Computed values

We ran r²SCAN on an In atom (bonded to 6 O at 2.10 to 2.50 Å) in amorphous indium gallium oxide with an atomic In:Ga ratio of 1:2 (defect-free, quenched sample 6) (remark: such values missed their lab check, which had only other elements; a learned potential made the glass) and found that its ¹¹⁵In nuclear quadrupole coupling constant (C_Q) is 175 MHz and its asymmetry parameter η of the electric field gradient tensor is 0.39.
We ran LAK on r2SCAN geometries on an In atom (with a share of the trapped electrons; neighbours O at 2.12, 2.22, 2.27 and 2.33 Å; nearest metal In at 2.86 Å; 1.78 Å from the defect) at an O vacancy holding one H (charge -1; as H on metal; the missing O was bonded to 2 In and 1 Zn; nearest metals In at 1.8 Å, In at 1.9 Å, Zn at 2.2 Å, Ga at 3.3 Å and Zn at 3.5 Å) in non-crystalline InGaZnO$_{4}$ formed by cooling at 3 kelvin per picosecond (remark: such values missed their lab check, which had only other elements; a learned potential made the glass; it may ionize in a larger cell; metals trap two of the electrons, and in HSE06 such forms are almost never as stable as charge +1) and found that its ¹¹⁵In nuclear quadrupole coupling constant (C_Q) is -211 MHz and its asymmetry parameter η of the electric field gradient tensor is 0.58.
When an In atom (bonded to 6 O at 2.12 to 2.26 Å) in amorphous indium gallium oxide with an atomic In:Ga ratio of 3:1 (defect-free, quenched sample 5) is calculated with HSE06 on r2SCAN geometries (remark: such values missed their lab check, which had only other elements; a learned potential made the glass), the ¹¹⁵In nuclear quadrupole coupling constant (C_Q) is -180 MHz.
We ran HSE06 on r2SCAN geometries on an In atom (bonded to 4 O and 1 H; to 5 O without the defect; 1.89 Å from the defect) at an O vacancy with one H 2.6 Å away (charge +1; as H on metal; the missing O was bonded to 1 In and 3 Zn; the metals nearest to the vacant site are Zn at 2.4 Å, Zn at 2.6 Å, Zn at 2.7 Å, In at 2.9 Å and Zn at 3.1 Å) in amorphous indium zinc oxide with an atomic In:Zn ratio of 1:5 (remark: such values missed their lab check, which had only other elements; a learned potential made the glass; includes a lasting rearrangement of the glass) and found that its ¹¹⁵In nuclear quadrupole coupling constant (C_Q) is 211 MHz.
When an In atom (bonded to 6 O; 3.48 Å from the defect) at an O vacancy holding two H (charge +2; as one H on metal and a hydroxyl; the missing O was bonded to 4 In; nearest metals In at 2.1 Å, In at 2.1 Å, In at 2.4 Å, In at 2.6 Å and In at 3.5 Å) in amorphous form of In$_{2}$O$_{3}$ is calculated with r²SCAN (remark: such values missed their lab check, which had only other elements; a learned potential made the glass), the ¹¹⁵In nuclear quadrupole coupling constant (C_Q) is 131 MHz and the asymmetry parameter η of the electric field gradient tensor is 0.64.
When an In atom (bonded to 5 O; 3.67 Å from the defect) at an O vacancy with one H 2.8 Å away (charge -1; as H on metal; the missing O was bonded to 3 In; the metals nearest to the vacant site are In at 1.6 Å, In at 1.8 Å, In at 2.3 Å, In at 3.2 Å and Ga at 3.6 Å) in non-crystalline In–Ga–Zn oxide with [In]:[Ga]:[Zn] = 3:1:1 is calculated with LAK on r2SCAN geometries (remark: such values missed their lab check, which had only other elements; a learned potential made the glass; it may ionize in a larger cell; metals trap two of the electrons, and in HSE06 such forms are almost never as stable as charge +1), the ¹¹⁵In nuclear quadrupole coupling constant (C_Q) is 291 MHz.
When an In atom (bonded to 6 O at 2.11 to 2.42 Å) in amorphous indium zinc oxide with an atomic In:Zn ratio of 5:1 (defect-free, quenched sample 4) is calculated with r²SCAN (remark: such values missed their lab check, which had only other elements; a learned potential made the glass), the ¹¹⁵In nuclear quadrupole coupling constant (C_Q) is 176 MHz and the asymmetry parameter η of the electric field gradient tensor is 0.28.
We ran r²SCAN on an In atom (bonded to 6 O; to 5 O without the defect; 3.70 Å from the defect) at an O vacancy (charge 0; the missing O was bonded to 4 In; nearest metals In at 1.8 Å, In at 2.1 Å, In at 2.2 Å, In at 2.8 Å and In at 3.5 Å) in non-crystalline In–Ga–Zn oxide with [In]:[Ga]:[Zn] = 4:1:1 (remark: such values missed their lab check, which had only other elements; a learned potential made the glass; includes a lasting rearrangement of the glass) and found that its ¹¹⁵In nuclear quadrupole coupling constant (C_Q) is 127 MHz and its asymmetry parameter η of the electric field gradient tensor is 0.46.
We ran LAK on r2SCAN geometries on an In atom (bonded to 5 O and 1 H; to 7 O without the defect; 2.44 Å from the defect) at an O vacancy holding one H (charge +1; as H on metal; the missing O was bonded to 1 In and 2 Ga; nearest metals Ga at 1.9 Å, Ga at 2.5 Å, In at 2.6 Å, In at 2.9 Å and Ga at 3.6 Å) in amorphous In-Ga oxide (In:Ga = 2:1) (remark: such values missed their lab check, which had only other elements; a learned potential made the glass) and found that its ¹¹⁵In nuclear quadrupole coupling constant (C_Q) is 246 MHz.
We ran r²SCAN on an In atom (bonded to 6 O; 2.87 Å from the defect) at interstitial H (charge -1; as a hydroxyl; nearest metals In at 2.6 Å, Zn at 2.6 Å, In at 2.6 Å, In at 2.9 Å and Zn at 2.9 Å) in amorphous indium zinc oxide with an atomic In:Zn ratio of 1:1 (remark: such values missed their lab check, which had only other elements; a learned potential made the glass; metals trap two of the electrons, and in HSE06 such forms are almost never as stable as charge +1; includes a lasting rearrangement of the glass) and found that its ¹¹⁵In nuclear quadrupole coupling constant (C_Q) is -206 MHz and its asymmetry parameter η of the electric field gradient tensor is 0.89.
When an In atom (bonded to 6 O; to 5 O without the defect; 2.67 Å from the defect) at interstitial H (charge +1; as a hydroxyl; nearest metals Ga at 2.5 Å, In at 2.7 Å, In at 2.7 Å, Ga at 2.8 Å and In at 3.1 Å) in amorphous indium gallium oxide with an atomic In:Ga ratio of 1:1 is calculated with HSE06 on r2SCAN geometries (remark: such values missed their lab check, which had only other elements; a learned potential made the glass), the ¹¹⁵In nuclear quadrupole coupling constant (C_Q) is 317 MHz.
When an In atom (bonded to 6 O at 2.08 to 2.65 Å) in amorphous indium gallium oxide with an atomic In:Ga ratio of 1:5 (defect-free, quenched sample 3) is calculated with r²SCAN (remark: such values missed their lab check, which had only other elements; a learned potential made the glass), the ¹¹⁵In nuclear quadrupole coupling constant (C_Q) is -246 MHz and the asymmetry parameter η of the electric field gradient tensor is 0.29.
When an In atom (bonded to 6 O; 3.88 Å from the defect) at an O vacancy (charge +2; the missing O was bonded to 2 In, 1 Ga and 1 Zn; nearest metals In at 2.3 Å, Zn at 2.3 Å, In at 2.9 Å, Ga at 2.9 Å and Ga at 3.4 Å) in non-crystalline In–Ga–Zn oxide with [In]:[Ga]:[Zn] = 2:3:1 is calculated with r²SCAN (remark: such values missed their lab check, which had only other elements; a learned potential made the glass), the ¹¹⁵In nuclear quadrupole coupling constant (C_Q) is -147 MHz and the asymmetry parameter η of the electric field gradient tensor is 0.54.
When an In atom (bonded to 6 O; 3.81 Å from the defect) at interstitial H (charge -1; as H on metal; nearest metals In at 1.8 Å, Ga at 2.3 Å, In at 2.9 Å, In at 2.9 Å and In at 3.7 Å) in amorphous In-Ga-Zn oxide (In:Ga:Zn = 10:1:1) is calculated with LAK on r2SCAN geometries (remark: such values missed their lab check, which had only other elements; a learned potential made the glass; usually not the lowest form at this charge), the ¹¹⁵In nuclear quadrupole coupling constant (C_Q) is 107 MHz.
We ran LAK on r2SCAN geometries on an In atom (bonded to 6 O; 2.92 Å from the defect) at interstitial H (charge +1; as a hydroxyl; nearest metals Zn at 2.4 Å, Ga at 2.5 Å, Zn at 2.5 Å, In at 2.9 Å and In at 3.1 Å) in non-crystalline In–Ga–Zn oxide with [In]:[Ga]:[Zn] = 3:2:1 (remark: such values missed their lab check, which had only other elements; a learned potential made the glass) and found that its ¹¹⁵In nuclear quadrupole coupling constant (C_Q) is 169 MHz.
We ran r²SCAN on an In atom (bonded to 4 O at 2.04 to 2.08 Å) in amorphous indium zinc oxide with an atomic In:Zn ratio of 1:3 (defect-free, quenched sample 5) (remark: such values missed their lab check, which had only other elements; a learned potential made the glass) and found that its ¹¹⁵In nuclear quadrupole coupling constant (C_Q) is -202 MHz and its asymmetry parameter η of the electric field gradient tensor is 0.84.
When an In atom (bonded to 5 O; 3.30 Å from the defect) at an O vacancy holding two H (charge +2; as one H on metal and a hydroxyl; the missing O was bonded to 1 In and 2 Zn; nearest metals Zn at 1.7 Å, In at 2.1 Å, Zn at 2.5 Å, In at 3.4 Å and In at 3.5 Å) in amorphous indium zinc oxide with an atomic In:Zn ratio of 2:1 is calculated with LAK on r2SCAN geometries (remark: such values missed their lab check, which had only other elements; a learned potential made the glass), the ¹¹⁵In nuclear quadrupole coupling constant (C_Q) is 180 MHz.
When an In atom (bonded to 5 O at 2.08 to 2.20 Å) in non-crystalline In–Ga–Zn oxide with [In]:[Ga]:[Zn] = 1:4:1 (defect-free, quenched sample 3) is calculated with r²SCAN (remark: such values missed their lab check, which had only other elements; a learned potential made the glass), the ¹¹⁵In nuclear quadrupole coupling constant (C_Q) is 237 MHz and the asymmetry parameter η of the electric field gradient tensor is 0.74.
When an In atom (bonded to 5 O; to 6 O without the defect; 3.50 Å from the defect) at interstitial H (charge -1; as a hydroxyl; nearest metals In at 2.7 Å, Zn at 2.7 Å, Ga at 2.8 Å, Zn at 2.8 Å and Zn at 3.3 Å) in non-crystalline In–Ga–Zn oxide with [In]:[Ga]:[Zn] = 5:1:6 is calculated with HSE06 on r2SCAN geometries (remark: such values missed their lab check, which had only other elements; a learned potential made the glass; it may ionize in a larger cell; metals trap two of the electrons, and in HSE06 such forms are almost never as stable as charge +1), the ¹¹⁵In nuclear quadrupole coupling constant (C_Q) is -307 MHz.
We ran HSE06 on r2SCAN geometries on an In atom (bonded to 5 O; 3.53 Å from the defect) at an O vacancy holding one H (charge +1; as H on metal; the missing O was bonded to 5 Zn; nearest metals Zn at 1.9 Å, Zn at 2.0 Å, Zn at 2.1 Å, Zn at 2.4 Å and Zn at 2.5 Å) in amorphous indium zinc oxide with an atomic In:Zn ratio of 1:2 (remark: such values missed their lab check, which had only other elements; a learned potential made the glass) and found that its ¹¹⁵In nuclear quadrupole coupling constant (C_Q) is -116 MHz.